Computed values

- Zn3HgSe4 [Cm]: AM05+U (remark: doubtful: it includes the strain energy of another functional's geometry) energy of mixing from ZnSe and HgSe in the P63mc structure 22.46 meV/atom